{"compound": "a single Re adatom on monolayer 1T-SnS2", "method": "r2SCAN+rVV10", "remark": "a lower site may have been missed", "minimum adatom–S distance at the TS of the lowest-barrier hop [Å]": 2.20, "saddle-point height over the outermost atom of the clean surface, lowest-energy hopping path [Å]": 1.02, "Bader charge at the saddle point of the lowest-barrier hop [e]": 0.91, "absolute Hirshfeld spin moment of the adatom at the saddle point of the easiest hop [μ_B]": 0.89}
{"compound": "Zn_1 on monolayer WS2", "method": "r2SCAN+rVV10", "minimum adatom–S distance at the TS of the lowest-barrier hop [Å]": 3.38, "saddle-point height over the outermost atom of the clean surface, lowest-energy hopping path [Å]": 2.97, "Bader charge at the saddle point of the lowest-barrier hop [e]": 0.06, "absolute Hirshfeld spin moment of the adatom at the saddle point of the easiest hop [μ_B]": 0.00}
{"compound": "single Fe atom adsorbed on monolayer 1T-ZrS2", "method": "r2SCAN+rVV10", "remark": "may depend on the cell and k-mesh", "minimum adatom–S distance at the TS of the lowest-barrier hop [Å]": 2.18, "saddle-point height over the outermost atom of the clean surface, lowest-energy hopping path [Å]": 0.89, "Bader charge at the saddle point of the lowest-barrier hop [e]": 0.76, "absolute Hirshfeld spin moment of the adatom at the saddle point of the easiest hop [μ_B]": 3.01}